First-principles data

[PBEsol+D3] CuSn3O4, sheet, +3% uniaxial strain in its plane, at right angles to a shortest lattice vector: density of states within about 0.2 eV of the Fermi level = 0.287 states/eV per atom, largest spin moment on one atom = 0.009 μB
[r2SCAN+rVV10] Co2HfGa2 (space group I4/mmm): density of states within about 0.2 eV of the Fermi level = 0.452 states/eV per atom
[optB88-vdW] LaSc (space group P4/mmm, no. 123), biaxially strained by -2% in the (001) plane: density of states within about 0.2 eV of the Fermi level = 1.155 states/eV per atom, mean Fermi velocity = 3.773 10⁵ m/s, energy relative to the unstrained cell = 2.936 meV/atom, mean in-plane stress, positive in tension = -0.788 GPa
[PBE] TiVGeSi₃ (space group C2, no. 5), uniaxially strained by -0.8% along [001]: density of states within about 0.2 eV of the Fermi level = 0.344 states/eV per atom, energy relative to the unstrained cell = 0.928 meV/atom, uniaxial stress, positive in tension = -2.650 GPa
[r2SCAN] MgSn₂CdS₄ (space group Cmmm, no. 65): density of states within about 0.2 eV of the Fermi level = 0.119 states/eV per atom
[PBEsol] MgLaTiO₄ (space group I4mm, no. 107): density of states within about 0.2 eV of the Fermi level = 0.251 states/eV per atom, spin polarisation near the Fermi level = 82.74 %, largest spin moment on one atom = 0.851 μB
[PBEsol] CoPtFe (space group P3m1): density of states within about 0.2 eV of the Fermi level = 1.189 states/eV per atom, mean Fermi velocity = 2.725 10⁵ m/s, spin polarisation near the Fermi level = -65.21 %, largest spin moment on one atom = 2.691 μB
[LAK] D019 Fe3Sn (space group P63/mmc), spins alternating (0001) planes: density of states within about 0.2 eV of the Fermi level = 0.717 states/eV per atom, largest spin moment on one atom = 2.821 μB [experiment: Fe3Sn (D0_19, P63/mmc): ordered moment 2.27 μB (for Fe, 77 K)]
[PBE] Cu₆ZnGe (space group P6̄m2, no. 187), biaxially strained by -0.8% in the (0001) plane: density of states within about 0.2 eV of the Fermi level = 0.296 states/eV per atom
[LDA] Ni₃Au (space group Imm2, no. 44), biaxially strained by +0.5% in the (010) plane: density of states within about 0.2 eV of the Fermi level = 1.744 states/eV per atom, mean Fermi velocity = 1.689 10⁵ m/s, spin polarisation near the Fermi level = -75.67 %, largest spin moment on one atom = 0.530 μB
[PBE] CdPbTe2 (space group P4/mmm), at 4 GPa: density of states within about 0.2 eV of the Fermi level = 0.221 states/eV per atom, mean Fermi velocity = 5.304 10⁵ m/s
[vdW-DF-cx] AuGa₃ (space group Pm3̄n, no. 223), at a pressure of 2.5 GPa (remark: doubtful): density of states within about 0.2 eV of the Fermi level = 0.419 states/eV per atom
[LDA] Ag₈S (space group F4̄3m, no. 216): density of states within about 0.2 eV of the Fermi level = 0.172 states/eV per atom, energy relative to the Immm structure = 146.5 meV/atom
[WC] BiTiO3 (space group R-3c): density of states within about 0.2 eV of the Fermi level = 0.437 states/eV per atom
[PBEsol] TaWS₄, ultrathin sheet: density of states within about 0.2 eV of the Fermi level = 0.413 states/eV per atom
[LDA+SOC] ZrAu₂ (space group I4/mmm, no. 139): density of states within about 0.2 eV of the Fermi level = 0.553 states/eV per atom, mean Fermi velocity = 2.434 10⁵ m/s